Compound & Symmetry & System & Method & Remark & Result \\
\hline
ZrSiO4 & I41/amd & Al on Si's site next to interstitial H, charge +1, spin 1/2, about C1 symmetry, nucleus: O with 1 Si at 1.63 Å and 2 Zr at 2.12 to 2.33 Å, 2.85 Å from the atom with the most spin & PBEsol on HSE06 geometries & the sign means little, as η is near 1 & quadrupolar coupling constant χ of oxygen-17 2.30 MHz \\
AlI(ads) → Al(ads) + I(ads) on CoAl(110) (Al/Co termination) with 6.6 O nm⁻² preadsorbed & - & supercell area of 0.91 nm² & RPBE//rev-vdW-DF2 & this method puts whole depositions too far uphill & ΔE_r (each adsorbed species calculated separately) 0.66 eV \\
H abstraction from HCOOH* forming HCOO* and H* on Ru(0001) functionalized with 2.5 acac per nm² & - & 1.59 nm² cell, acac: acetylacetonate & optB88-vdW//rev-vdW-DF2 & the same calculation in rev-vdW-DF2 missed its lab check on clean surfaces' barriers; the clean surface's cell may differ in width & ΔΔE_TS (covered − clean, each vs. gas phase) 0.08 eV \\
wurtzite AlN & - & V_N-Sc_Al associate, q = +1 & r2SCAN & leaves out electrons in basins with no nucleus & 2-atom average QTAIM charge for the lower-valued of 2 kinds of Al site 2.4 Å from the defect centre 1.90 e; net Bader charge of one aluminum atom located 2.4 Å from the center of the defect, for the higher-valued of 2 kinds of site there 2.07 e; mean Bader charge per atom for 3 N atoms lying 2.5 Å from the defect center -2.24 e; atoms-in-molecules (AIM) charge of one nitrogen atom 2.8 Å from the defect's center -2.40 e; mean Bader charge per atom for 4 N atoms lying 3.2 Å from the defect center -2.40 e; mean Bader charge per atom for 2 Al atoms lying 3.3 Å from the defect center 2.40 e \\
zinc-blende GaP & - & Cu_Ga center, charge 0, spin 1, about C3v symmetry, nucleus: Ga with 4 P at 2.34 to 2.37 Å, 3.8 Å from the atom with the most spin, mean of 3 alike & HSE06 & sensitive to the k-mesh; rough, as it's sensitive to the k-mesh; the isotropic part lacks core polarization & smallest-magnitude principal value of the ⁶⁹Ga hyperfine tensor 0.24 MHz; ⁶⁹Ga A-tensor eigenvalue of intermediate magnitude 0.48 MHz; ⁶⁹Ga principal hyperfine coupling constant (largest in magnitude) 8.26 MHz \\
individual Cr atom on the (100) surface of Ir & - & - & transition-state theory on RPBE with r2SCAN+rVV10's prefactor & the same calculation in r2SCAN+rVV10 missed its lab check on barriers; functionals disagree on its spin & adatom hop rate per path along the easy diffusion direction at 25 °C 1.1 s⁻¹; adatom hop rate per path along the easy diffusion direction at 100 °C 380 s⁻¹; adatom hop rate per path along the easy diffusion direction at 250 °C 290000 s⁻¹; adatom hop rate per path along the easy diffusion direction at 400 °C 1.2e+07 s⁻¹ \\
amorphous In-Ga oxide (In:Ga = 1:2) & - & Ga atom (bonded to 4 O; 3.03 Å from the defect) at interstitial H (charge -1; as a hydroxyl; nearest metals Ga at 2.5 Å, In at 2.7 Å, Ga at 2.8 Å, Ga at 3.0 Å and In at 3.1 Å) & HSE06 on r2SCAN geometries & such values missed their lab check; a learned potential made the glass; metals trap two of the electrons, and in HSE06 such forms are almost never as stable as charge +1 & ⁷¹Ga quadrupolar coupling constant C_Q 14.2 MHz \\
the reaction SiHCl3* → SiCl3* + H* on Si-terminated IrSi(011) (axes b < a < c) precovered with 3.8 PF3 per nm² & - & 1.57 nm² cell & harmonic transition-state theory on optB88-vdW//rev-vdW-DF2 & the same calculation in rev-vdW-DF2 missed its lab check on clean surfaces' barriers; may be too fast, as any rise to the separated fragments isn't counted & log₁₀ of the forward rate constant k_f (s⁻¹) at 200 °C 7.3; log₁₀ of the forward rate constant k_f (s⁻¹) at 300 °C 8.0; log₁₀ of the forward rate constant k_f (s⁻¹) at 400 °C 8.4; decadic logarithm of the reactive sticking coefficient at 300 °C in the absence of blocking by the layer -4.0 \\
gaseous ZnHPh & - & name: hydrido(phenyl)zinc & binary-encounter-Bethe (BEB) theory on G0W0 levels//ωB97X-D3(BJ) & not checked against measurements & peak position of the electron-impact ionization cross section 74 eV \\
unfunctionalized (0001) face of hexagonal La2O3 & - & Si atom (bonded to N and 3 C) of intact adsorbed SiMe3(NMe2), coverage = 0.83/nm2 & r2SCAN+rVV10 & - & d_Si-N 1.78 angstrom; smallest bond length d(Si–C) 1.86 angstrom; longest Si–C bond length 1.87 angstrom; height above the topmost non-hydrogen atom of the adsorbate-free surface 3.3 angstrom \\
borosilicate glass B-O scission by OH⁻ (aqueous, cluster model B(OH)2-OSi(OH)3) & - & 6 additional explicit H₂O, etchant at 1 mol L⁻¹, associative reaction path & LC-ωPBE-D3(BJ)/SMD//B3LYP-D4 & this method missed its lab check & largest free energy barrier at 25 °C measured from the reactants or any preceding minimum 46.1 kJ mol⁻¹; common logarithm of the transition-state theory (TST) rate per bond per second in 1 molar etchant at 25 °C 4.7 \\
gaseous SbCl3(PMe3) & - & name: trichloro(trimethylphosphine)antimony & binary-encounter-Bethe (BEB) theory on G0W0 levels//ωB97X-D3(BJ) & not checked against measurements & σ_ion (total, electron impact, 70 eV) 28.8 Å²; σ_ion (total, electron impact, 100 eV) 27.2 Å²; σ_ion (total, electron impact, 200 eV) 20.6 Å²; σ_ion (total, electron impact, 500 eV) 11.7 Å²; σ_ion (total, electron impact, 1000 eV) 6.95 Å² \\
ScAl7N8 & Cm & B on N's site, an ordered alloy, on the 2a site with 4 Al neighbours at a mean 1.94 Å & r2SCAN & the spin is unsure & B site-projected magnetic moment inside the PAW augmentation sphere, defect charge +5 0.00 Bohr magnetons \\
gaseous TaCl4(acac) & - & name: (acetylacetonato)tetrachlorotantalum & G0W0@ωB97X-D3(BJ)//ωB97X-D3(BJ) & not checked against measurements & BE of occupied level 1 (levels counted from the highest, degeneracies grouped) 9.8 eV; BE of occupied level 2 (levels counted from the highest, degeneracies grouped) 10.7 eV; BE of occupied level 3 (levels counted from the highest, degeneracies grouped) 10.9 eV; BE of occupied level 4 (levels counted from the highest, degeneracies grouped) 11.2 eV; BE of occupied level 5 (levels counted from the highest, degeneracies grouped) 11.3 eV; BE of occupied level 6 (levels counted from the highest, degeneracies grouped) 11.8 eV \\
Ni(cyclo[CCHCHCHCH])* dissociation on Al-terminated Ni2Al3(10-11) (forming Ni* + cyclo[CCHCHCHCH]*) & - & - & harmonic transition-state theory on optB88-vdW//rev-vdW-DF2 & the same calculation in rev-vdW-DF2 missed its lab check on barriers; the saddle is mainly another motion than the bond's breaking & log₁₀ of the forward rate constant k_f (s⁻¹) at 200 °C -0.9; log₁₀ of the forward rate constant k_f (s⁻¹) at 300 °C 1.7; log₁₀ of the forward rate constant k_f (s⁻¹) at 400 °C 3.4; base-10 logarithm of the per-site reverse rate constant in s⁻¹ at 300 °C and unit coverages 4.1 \\
4H-SiC & - & Be_C center, 4H polytype, charge +1, spin 3/2, on the quasi-cubic site of C, about C3v symmetry, nucleus: Si with 4 C at 1.87 to 1.90 Å, 4.76 Å from the atom with the most spin, mean of 3 alike & PBEsol on HSE06 geometries & this charge is never the stable one & Voronoi atomic spin population ρ 0.017 electrons \\
zinc-blende ZnSe & F-43m, #216 & Ge_Zn center, μ_tot(q = +2) = 0 μB, μ_tot(q = +1) = 1 μB & DD-r2SCAN & such barriers missed their lab check, and real ones can be far lower & non-radiative electron-capture barrier by Marcus theory, starting from charge state +2 0.39 eV; classical hole-capture energy barrier from the crossing of the configuration-coordinate curves, initial charge +1 0.25 eV; Marcus barrier for hole capture in charge state +1 0.17 eV \\
zircon-type HfSiO4 & - & Ni_Hf center, minimum-energy configuration at every charge state & HSE06 & not checked against measurements & relaxation volume of the defect with charge 0 2.3 Å^3 \\
a-InGaZnO (In:Ga:Zn = 5:1:3) & - & O atom (neighbours Zn at 1.96 Å (which has 3 O), Zn at 2.05 Å (5 O), In at 2.13 Å (6 O), In at 2.28 Å (5 O); 2.53 Å from the defect) at an O vacancy with one H 3.0 Å away (charge -1; as H on metal; the missing O was bonded to 1 Ga and 2 Zn; the metals nearest to the vacant site are Ga at 1.6 Å, Zn at 1.7 Å, Zn at 2.0 Å, Zn at 3.0 Å and Zn at 3.2 Å) & LAK ΔSCF on r2SCAN geometries & not checked against measurements; a learned potential made the glass; it may ionize in a larger cell; metals trap two of the electrons, and in HSE06 such forms are almost never as stable as charge +1; without the cell's charged background, about 0.2 eV higher per unit of positive charge & O 1s core-level shift (CLS) from the mean O binding energy in the pristine film -0.64 eV \\
Hf & P6_3/mmc, #194 & Pt_Hf center & r2SCAN & not checked against measurements & E_sol(Pt) vs. bulk Pt -1.19 eV \\
a-InGaZnO (In:Ga:Zn = 1:3:6) & - & O atom (bonded to 1 In and 3 Zn at 1.98 to 2.15 Å), quenched structure 8, no defects & r2SCAN with semicore states & such values missed their lab check; a learned potential made the glass & electric quadrupole coupling constant C_Q of the O-17 nucleus 1.87 MHz \\
alpha-quartz SiO2 & - & C_O-As_Si associate, μ_tot(q = +2) = 1 μB, μ_tot(q = +1) = 0 μB & HISS & it has rearranged away from the named sites; the same atoms are lower as another defect; this method missed its lab check & charge-state transition level (+2/+1) referenced to the VBM 1.49 eV; charge-state transition level (+2/+1) under the CBM 7.48 eV \\
gaseous Al(OH2) & - & name: aquaaluminium & binary-encounter-Bethe (BEB) theory on G0W0 levels//ωB97X-D3(BJ) & this method missed its lab check; a structure keeps a stray imaginary mode & maximum total electron ionization cross section σ_max 8.17 Å² \\
Zn0.67Mg0.33O (wurtzite), Ga content 4.17% of cation sites, compensating cation vacancies 2.08% of cation sites & - & no applied stress, one quasirandom Zn29Mg16Ga2O48 supercell, single-domain homogeneous reversal by way of the h-BN-type structure & HSE06 on r2SCAN+rVV10 geometries & not checked against measurements & ΔE_sw (switching barrier) 56.4 meV per formula unit \\
SiO2/Si0.75Ge0.25(110) strained to Si & - & added N atom (bonded to 3 Si at 1.81 to 1.82 Å; 1.2 Å into the Si0.75Ge0.25 from the interface) at a Si dangling bond (backed by three Si, a centre of the Pb family) with N in place of the Si (charge 0; 1.2 Å into the Si0.75Ge0.25 from the interface) in a stack & r2SCAN ΔSCF on HSE06 geometries & atoms' shifts narrowly missed their lab check; one small model of the interface & N 1s BE referenced to the Si0.75Ge0.25 VBM (calibrated to a single experimental peak) 397.61 eV \\
the reaction 2 Ru(Me-amd)2(CO)2(g) + 3/2 Si2H6(g) → Ru2Si3(s) + 4 CH3NCCH2(g) + 4 HCN(g) + 4 CO(g) + 21/2 H2(g) & - & Me-amd: N,N'-dimethylacetamidinate & ωB97M-V with measured sublimation enthalpies and rev-vdW-DF2's formation energy of the solid & this method missed its lab check & change in enthalpy on reaction, ΔH, at 298 K 9.89 eV \\
a-InGaZnO (In:Ga:Zn = 3:1:1) & - & Zn atom (bonded to 4 O; 3.91 Å from the defect) at an O vacancy (charge 0; the missing O was bonded to 3 In and 1 Zn; nearest metals In at 2.0 Å, In at 2.1 Å, Zn at 2.5 Å, In at 2.7 Å and Zn at 2.9 Å) & r2SCAN & not checked against measurements; a learned potential made the glass; it may ionize in a larger cell; with the core hole its sign may differ & initial-state Zn 1s core-level binding energy shift relative to the Zn average in the defect-free film -0.13 eV; initial-state chemical shift of the Zn 1s XPS binding energy from the same atom's defect-free value -0.14 eV \\
ZnInGaO4 & R3m, #160 & Ag_Ga center, ordered supercell, charge state 0, isotropic average & r2SCAN + T-matrix and Boltzmann transport & this method missed its lab check; the real, disordered material conducts heat much less well & critical defect concentration for a 10% drop in κ_L at 300 K 3.2e+19 cm⁻³; critical defect concentration for a 50% drop in κ_L at 300 K 8.9e+20 cm⁻³ \\
Mg substituted for Si at the (211) twin boundary of C11b-type WSi2 & - & one solute per 0.85 nm² of boundary area & RPBE & not checked against measurements & ΔW_sep per solute atom (Rice-Wang), solute at the most stable site of either fracture surface, negative for embrittlement 0.52 eV \\
InGaZnO4 (space group R3m) doped with 1.4×10²¹ cm⁻³ Re on 11.1% of the Ga sites & - & Ga/Zn layer-ordered crystal, periodic neutral dopants on C_s sites, pristine r2SCAN cell, no SOC & r2SCAN & not checked against measurements; another form is close in energy, and other methods may prefer it; the conduction band edge is ill-defined & ΔE on doping (lowest sublevel of the split CB edge, majority spin) -0.512 eV; spectral weight of the lowest CBM-derived majority-spin level 38 %; shift ΔE of the second-lowest CBM-derived majority-spin level upon doping 0.350 eV; second-lowest split CB-edge level spectral weight, majority spin 59 % \\
aqueous reaction of water with the SiGe model cluster Si(GeH3)(OH)2-GeH3 that breaks the Si–Ge bond & - & no additional explicit H2O molecules, 1 mol/L etchant, direct route without an adduct & ωB97M-V/C-PCM//B3LYP-D4 & this method missed its lab check; ωB97M-V's barriers for Ge and SiGe are far above those from measured etch rates & largest free energy barrier at 25 °C measured from the reactants or any preceding minimum 127.3 kJ mol⁻¹; lg(k/s⁻¹) per bond from Eyring theory in pure H2O at 25 °C -9.5 \\
a bilayer of GaSe-type Ga2SeTe (Se-Ga-Ga-Te from the bottom) midway between AbbA BccB and AbbA CaaC stacking & - & sites lettered from the bottom, anions in capitals & r2SCAN+rVV10 & not checked against measurements & total energy minus that of the AbbA BccB stacking sequence 17.96 meV per unit cell; interlayer gap Δz between the interfacial atomic planes 3.548 angstrom; electrostatic potential step Δφ across the slab (vacuum above minus below) 688.2 mV \\